Simulation summary

According to rVV10, SrCdAsI (No. 166) (biaxial ε∥ = -2%, (0001) plane) (remark: without LO-TO splitting) has a highest Γ-point phonon frequency of 176 cm^-1.
At the GFN1-xTB (tight binding) level, B₄P₂AsSb (No. 160) shows an average volume per atom of 13.4 Å³/atom.
At the vdW-DF3-opt1 level, Hf₄SnPN₂ (No. 187) shows a DOS within ~0.2 eV of EF of 0.285 states/eV per atom.
At the r2SCAN level, InGaBP₃ (No. 156) (biaxial ε∥ = +1%, (0001) plane) shows a theoretical energy band gap of 0.38 eV.
According to rVV10, Ti₃S₄Te₂ (No. 156) (cell parameters taken from Zr₃S₄Te₂) (remark: without LO-TO splitting) has a highest Γ-point phonon frequency of 299 cm^-1.
At the PBEsol level, BeCuP (No. 186) shows an average volume per atom of 13.2 Å³/atom.
At the SCAN0 level, Ba₂BiI (No. 166) shows a theoretical direct gap Eg,dir of 2.360 eV.
According to HSE06, NbTiCN (No. 187) has a DOS within ~0.2 eV of EF of 0.332 states/eV per atom.
According to rSCAN, TiSi₂O₆ (No. 5) (remark: doubtful: it includes the strain energy of another functional's geometry) has an E_mix (ref. SiO₂ and TiO₂, both P3221) of 8.647 meV atom⁻¹.
According to MACE-MPA-0 (machine-learned potential), aluminum tantalate (No. 12) has a formation enthalpy of -3.11 eV per atom.
At the HSE06 level, Ag₃BiTe₄ (No. 12) shows a DOS within ~0.2 eV of EF of 0.292 states/eV per atom.
According to HSE06, TaPt₅ (No. 12) has a theoretical energy band gap of 0.00 eV.